## CoCu2Al2 (I4/mmm)
EAM (force field) results
remark: without LO-TO splitting
ω_max(Γ): 282 cm-1

## PbZn3Te4 (I-42m)
PET-OMAD-S+D3(BJ) (machine-learned potential) results
remark: without LO-TO splitting
ω_max(Γ): 205 cm-1

## rhombohedral Zr3CrN4 (R-3m)
SevenNet-0 (machine-learned potential) results
remark: without LO-TO splitting
ω_max(Γ): 578 cm-1

## orthorhombic C2F6Br5SeTa (Cmc21)
rVV10 results
remark: without LO-TO splitting
ω_max(Γ): 1124 cm-1

## tetragonal Co3Al4 (I4/mmm)
SevenNet-l3i5 (machine-learned potential) results
remark: without LO-TO splitting
ω_max(Γ): 428 cm-1

## orthorhombic RuBi2 (Pnnm)
GGA-PBEsol results
remark: without LO-TO splitting
ω_max(Γ): 210 cm-1

## tetragonal AuInSnTe4 (I-4)
MACE-MPA-0 (machine-learned potential) results
remark: without LO-TO splitting
ω_max(Γ): 166 cm-1

## tetragonal ordered Cs0.5Rb0.5Br0.5I0.5 (P4/mmm)
PET-OMAD-S (machine-learned potential) results
remark: without LO-TO splitting
ω_max(Γ): 82 cm-1

## orthorhombic Y3Pd3Al2Cd (Amm2)
PET-OMat-S (machine-learned potential) results
remark: without LO-TO splitting
ω_max(Γ): 258 cm-1

## orthorhombic Ca8Bi3PO2 (Amm2)
MACE-MPA-0 (machine-learned potential) results
remark: without LO-TO splitting
ω_max(Γ): 351 cm-1

## B2 CoFe (Pm-3m)
MACE-MPA-0 (machine-learned potential) results
remark: without LO-TO splitting
ω_max(Γ): 223 cm-1

## tetragonal IrPtNi2Al4 (I4mm)
GGA-PBEsol results
remark: without LO-TO splitting
ω_max(Γ): 362 cm-1